{"formula": "MgHf2Zr3N6", "sg": "C2/m", "xc": "DFT (r2SCAN)", "absorption cross section per unit volume of a small sphere in water from 400 to 700 nm [μm²/μm³]": 48, "absorption cross section per unit volume of a small sphere in water from 700 to 1350 nm [μm²/μm³]": 3.6}
{"formula": "Hf3CuZn2", "sg": "P4/mmm", "xc": "DFT (r2SCAN)", "absorption cross section per unit volume of a small sphere in water from 400 to 700 nm [μm²/μm³]": 15, "absorption cross section per unit volume of a small sphere in water from 700 to 1350 nm [μm²/μm³]": 4.8}
{"formula": "tetragonal La2MnAgC", "sg": "P4/mmm, #123", "xc": "DFT (r2SCAN)", "absorption cross section per unit volume of a small sphere in water from 400 to 700 nm [μm²/μm³]": 21, "absorption cross section per unit volume of a small sphere in water from 700 to 1350 nm [μm²/μm³]": 8.4}
{"formula": "δ-zirconium(II) hydride", "xc": "DFT (r2SCAN)", "absorption cross section per unit volume of a small sphere in water from 400 to 700 nm [μm²/μm³]": 20, "absorption cross section per unit volume of a small sphere in water from 700 to 1350 nm [μm²/μm³]": 5.4}
{"formula": "Ho3Pt4", "sg": "R-3", "xc": "DFT (r2SCAN)", "absorption cross section per unit volume of a small sphere in water from 400 to 700 nm [μm²/μm³]": 16, "absorption cross section per unit volume of a small sphere in water from 700 to 1350 nm [μm²/μm³]": 4.7}
{"formula": "cubic NbCoNiZn", "sg": "F-43m, #216", "xc": "DFT (r2SCAN)", "absorption cross section per unit volume of a small sphere in water from 400 to 700 nm [μm²/μm³]": 9.1, "absorption cross section per unit volume of a small sphere in water from 700 to 1350 nm [μm²/μm³]": 2.5}
{"formula": "orthorhombic HfZr6Zn5", "sg": "Immm, #71", "xc": "DFT (r2SCAN)", "absorption cross section per unit volume of a small sphere in water from 400 to 700 nm [μm²/μm³]": 16, "absorption cross section per unit volume of a small sphere in water from 700 to 1350 nm [μm²/μm³]": 4.9}
{"formula": "tetragonal Ni2FeAl", "sg": "I4/mmm, #139", "xc": "DFT (r2SCAN)", "absorption cross section per unit volume of a small sphere in water from 400 to 700 nm [μm²/μm³]": 14, "absorption cross section per unit volume of a small sphere in water from 700 to 1350 nm [μm²/μm³]": 9.2}
{"formula": "monoclinic Ba2Pd2Zn3", "sg": "C2/m, #12", "xc": "DFT (r2SCAN)", "absorption cross section per unit volume of a small sphere in water from 400 to 700 nm [μm²/μm³]": 24, "absorption cross section per unit volume of a small sphere in water from 700 to 1350 nm [μm²/μm³]": 6.2}
{"formula": "Y6AsTe2Se3", "sg": "C2/m", "xc": "r2SCAN+rVV10", "absorption cross section per unit volume of a small sphere in water from 400 to 700 nm [μm²/μm³]": 26, "absorption cross section per unit volume of a small sphere in water from 700 to 1350 nm [μm²/μm³]": 13}
{"formula": "orthorhombic Zr3Pt4Si4", "sg": "Immm, #71", "xc": "DFT (r2SCAN)", "absorption cross section per unit volume of a small sphere in water from 400 to 700 nm [μm²/μm³]": 11, "absorption cross section per unit volume of a small sphere in water from 700 to 1350 nm [μm²/μm³]": 4.3}
{"formula": "tetragonal Sc5ZrZn4", "sg": "P4/mmm, #123", "xc": "DFT (r2SCAN)", "absorption cross section per unit volume of a small sphere in water from 400 to 700 nm [μm²/μm³]": 18, "absorption cross section per unit volume of a small sphere in water from 700 to 1350 nm [μm²/μm³]": 7.5}
{"formula": "orthorhombic ScMoNi6", "sg": "Pmm2, #25", "xc": "DFT (r2SCAN)", "absorption cross section per unit volume of a small sphere in water from 400 to 700 nm [μm²/μm³]": 11, "absorption cross section per unit volume of a small sphere in water from 700 to 1350 nm [μm²/μm³]": 3.3}
{"formula": "orthorhombic NbV3Mn4", "sg": "Pmmm, #47", "xc": "DFT (r2SCAN)", "absorption cross section per unit volume of a small sphere in water from 400 to 700 nm [μm²/μm³]": 10, "absorption cross section per unit volume of a small sphere in water from 700 to 1350 nm [μm²/μm³]": 6.5}
{"formula": "cubic ScMnFe4", "sg": "F-43m, #216", "xc": "DFT (r2SCAN)", "absorption cross section per unit volume of a small sphere in water from 400 to 700 nm [μm²/μm³]": 16, "absorption cross section per unit volume of a small sphere in water from 700 to 1350 nm [μm²/μm³]": 5.2}
{"formula": "orthorhombic LaMnC2", "sg": "Amm2, #38", "xc": "DFT (r2SCAN)", "absorption cross section per unit volume of a small sphere in water from 400 to 700 nm [μm²/μm³]": 14, "absorption cross section per unit volume of a small sphere in water from 700 to 1350 nm [μm²/μm³]": 3.5}
{"formula": "orthorhombic Ca5ScZn6", "sg": "Cmmm, #65", "xc": "DFT (r2SCAN)", "absorption cross section per unit volume of a small sphere in water from 400 to 700 nm [μm²/μm³]": 27, "absorption cross section per unit volume of a small sphere in water from 700 to 1350 nm [μm²/μm³]": 7.8}
{"formula": "tetragonal Ba3Fe2O7", "sg": "I4/mmm, #139", "xc": "r2SCAN+U", "absorption cross section per unit volume of a small sphere in water from 400 to 700 nm [μm²/μm³]": 15, "absorption cross section per unit volume of a small sphere in water from 700 to 1350 nm [μm²/μm³]": 14}
{"formula": "La2Cu3Zn5", "sg": "P-4m2", "xc": "DFT (r2SCAN)", "absorption cross section per unit volume of a small sphere in water from 400 to 700 nm [μm²/μm³]": 23, "absorption cross section per unit volume of a small sphere in water from 700 to 1350 nm [μm²/μm³]": 3.9}
{"formula": "La2GeSb", "sg": "Cmcm", "xc": "r2SCAN+rVV10", "absorption cross section per unit volume of a small sphere in water from 400 to 700 nm [μm²/μm³]": 12, "absorption cross section per unit volume of a small sphere in water from 700 to 1350 nm [μm²/μm³]": 6.0}
{"formula": "BaNiAl4", "sg": "Pmma", "xc": "DFT (r2SCAN)", "absorption cross section per unit volume of a small sphere in water from 400 to 700 nm [μm²/μm³]": 13, "absorption cross section per unit volume of a small sphere in water from 700 to 1350 nm [μm²/μm³]": 5.0}
{"formula": "monoclinic SrCaY2Te4", "sg": "P2/m, #10", "xc": "r2SCAN+rVV10", "absorption cross section per unit volume of a small sphere in water from 400 to 700 nm [μm²/μm³]": 7.3, "absorption cross section per unit volume of a small sphere in water from 700 to 1350 nm [μm²/μm³]": 25}
{"formula": "cubic MgIrSb", "sg": "F-43m, #216", "xc": "DFT (r2SCAN)", "absorption cross section per unit volume of a small sphere in water from 400 to 700 nm [μm²/μm³]": 30, "absorption cross section per unit volume of a small sphere in water from 700 to 1350 nm [μm²/μm³]": 6.8}
{"formula": "trigonal MgZrSb2", "sg": "P-3m1, #164", "xc": "r2SCAN+rVV10", "absorption cross section per unit volume of a small sphere in water from 400 to 700 nm [μm²/μm³]": 16, "absorption cross section per unit volume of a small sphere in water from 700 to 1350 nm [μm²/μm³]": 6.1}